Simulation summary

r2SCAN on HSE06 geometries gives a N-for-O substitution in theta-aluminum oxide [C2/m] (charge 0, spin 1/2, on the O site with 3 Al at a mean 1.79 Å, about Cs symmetry, nucleus: O with 3 Al at 1.76 to 1.88 Å, 2.9 Å from the atom with the most spin) a quadrupolar coupling constant χ of oxygen-17 of 3.53 MHz and an atomic spin population (Voronoi partitioning) of 0.023 electrons.

r2SCAN on HSE06 geometries predicts that a Fe-for-Hf substitution in m-hafnia (charge 0, spin 2, about C1 symmetry, nucleus: O with 1 Fe at 1.82 Å and 2 Hf at 2.13 to 2.17 Å, 1.82 Å from the atom with the most spin) (remark: the ground state is unsure) has a quadrupolar coupling constant χ of oxygen-17 of -5.32 MHz and an atomic spin population (Voronoi partitioning) of 0.100 electrons.

r2SCAN on HSE06 geometries gives a Cr-for-Si substitution in alpha-quartz silica (charge -2, spin 2, about C2 symmetry, nucleus: O with 2 Si at 1.60 to 1.63 Å, 3.47 Å from the atom with the most spin, mean of 2 alike) a quadrupolar coupling constant χ of oxygen-17 of -5.15 MHz and an atomic spin population (Voronoi partitioning) of 0.004 electrons.

r2SCAN on HSE06 geometries predicts that a Ga-for-Hf substitution in HZO [Pc] (polar orthorhombic phase, Hf and Zr in alternate (001) planes, charge +1, spin 1, about C1 symmetry, nucleus: O with 1 Ga at 2.01 Å, 1 Zr at 2.35 Å and 1 Hf at 2.47 Å, with the most spin) (remark: a lower, rearranged state exists) has a quadrupolar coupling constant χ of oxygen-17 of -12.2 MHz and an atomic spin population (Voronoi partitioning) of 0.821 electrons.

r2SCAN on HSE06 geometries gives a Fe-for-Ti substitution in rutile (titanium dioxide) (charge +1, spin 3/2, about C2v symmetry, nucleus: O with 1 Fe at 1.85 Å and 2 Ti at 1.98 to 2.07 Å, 1.85 Å from the atom with the most spin, mean of 4 alike) (remark: this charge is never the stable one; the ground state is unsure) a quadrupolar coupling constant χ of oxygen-17 of -5.15 MHz and an atomic spin population (Voronoi partitioning) of 0.078 electrons.

r2SCAN on HSE06 geometries gives C on O's site in MgO [Fm-3m] (charge +2, spin 1, about C2v symmetry, nucleus: O with 1 C at 1.39 Å and 4 Mg at 1.96 to 2.38 Å, 1.39 Å from the atom with the most spin) (remark: this charge is never the stable one) a quadrupolar coupling constant χ of oxygen-17 of -8.16 MHz and an atomic spin population (Voronoi partitioning) of 0.256 electrons.

r2SCAN on HSE06 geometries gives the Si vacancy in sinoite (disilicon dinitride oxide) (charge -1, spin 1/2, about C1 symmetry, nucleus: O with 2 Si at 1.63 to 1.81 Å, 3.05 Å from the atom with the most spin) (remark: this charge is never the stable one) a quadrupolar coupling constant χ of oxygen-17 of -5.98 MHz and an atomic spin population (Voronoi partitioning) of 0.016 electrons.

DD-PBE0 on HSE06 geometries gives a vacancy of Ge next to interstitial H in rutile GeO2 [P42/mnm] (charge -2, spin 1/2, about Cs symmetry, nucleus: O with 2 Ge at 1.78 Å, 2.79 Å from the atom with the most spin, mean of 2 alike) (remark: the sign means little, as η is near 1) a quadrupolar coupling constant χ of oxygen-17 of -6.75 MHz.

r2SCAN on HSE06 geometries gives the F-F pair (F_O–Fᵢ) in IGZO [P2/m] (Ga and Zn ordered in rows, charge +1, spin 1/2, on the O site with 2 Ga and 2 Zn at a mean 1.99 Å, about C1 symmetry, nucleus: O with 1 Ga at 1.90 Å and 2 Zn at 2.00 to 2.02 Å, 2.29 Å from the atom with the most spin) a quadrupolar coupling constant χ of oxygen-17 of -5.59 MHz and an atomic spin population (Voronoi partitioning) of 0.419 electrons.

r2SCAN on HSE06 geometries predicts that a hafnium–oxygen divacancy (V_Hf–V_O) in zircon-type hafnium silicate (charge -3, spin 1/2, about Cs symmetry, nucleus: O with 1 Si at 1.63 Å and 2 Hf at 2.19 to 2.28 Å, 1.63 Å from the atom with the most spin) (remark: the sign means little, as η is near 1) has a quadrupolar coupling constant χ of oxygen-17 of 3.15 MHz.

r2SCAN on HSE06 geometries gives the Si-O pair (Si_In–Oᵢ) in bixbyite indium(III) oxide (charge +2, spin 1/2, on the In site with 6 O at a mean 2.19 Å, about C1 symmetry, nucleus: O with 1 O at 1.32 Å and 1 Si at 1.87 Å, part of the defect and with the most spin) (remark: the sign means little, as η is near 1) a quadrupolar coupling constant χ of oxygen-17 of -14.1 MHz.

r2SCAN on HSE06 geometries gives the Cu-N pair (Cu_Zn–N_O) in zincite (zinc oxide) (charge 0, spin 1, about C1 symmetry, nucleus: O with 3 Zn at 1.97 to 1.98 Å and 1 Cu at 1.98 Å, 1.98 Å from the atom with the most spin) a quadrupolar coupling constant χ of oxygen-17 of -1.14 MHz and an atomic spin population (Voronoi partitioning) of 0.110 electrons.